Computed values

HSE06 on r2SCAN geometries gives an O atom (neighbours In at 2.09 Å (which has 3 O), In at 2.12 Å (6 O), In at 2.14 Å (5 O); 2.69 Å from the defect) at an O vacancy (charge +1; the missing O was bonded to 3 In; nearest metals In at 1.9 Å, In at 2.1 Å, In at 2.3 Å, In at 3.4 Å and In at 3.4 Å) in non-crystalline In-Ga oxide of metal composition In:Ga = 2:1 (remark: not checked against measurements; a learned potential made the glass; this form is never the stable one in HSE06) an isotropic ¹⁷O hyperfine coupling of -55.9 MHz, a principal ¹⁷O hyperfine value (smallest in size) of -46.8 MHz, a principal ¹⁷O hyperfine value (middle in size) of -47.2 MHz and a principal ¹⁷O hyperfine value (largest in size) of -73.6 MHz.
HSE predicts that wurtzite AlN co-doped with Mg (4.17% of cation sites) and Ge (4.17% of cation sites) (σ = 0, single SQS configuration, Al₄₄Mg₂Ge₂N₄₈) has a static permittivity perpendicular to c (at fixed strain) of 7.80 and a static permittivity along c (at fixed strain) of 9.20.
harmonic transition-state theory on RPBE//rev-vdW-DF2 predicts that on Rh(111), the step SiHOC(CH₃)(CHC(CH₃)(O))(a) → acac(a) + SiH(a) (acac: acetylacetonate) (remark: the saddle has no imaginary mode on a rigid slab) has a log10 of the forward rate constant in s⁻¹ (200 °C) of 5.5, a log10 of the forward rate constant in s⁻¹ (300 °C) of 6.8, a log10 of the forward rate constant in s⁻¹ (400 °C) of 7.7 and a log10 of the backward rate constant in s⁻¹ (300 °C, per site at unit coverages) of 8.9.
HSE predicts that Co_Mo point defect in suspended monolayer 2H-MoTe₂ (remark: a hybrid suits the metal reservoir poorly; a lower bound, as the guest's own compounds aren't counted; not checked against measurements) has a formation energy when neutral (Mo-rich, with Co from hcp Co) of 2.20 eV and a formation energy when neutral (Te-rich, with Co from hcp Co) of 1.20 eV.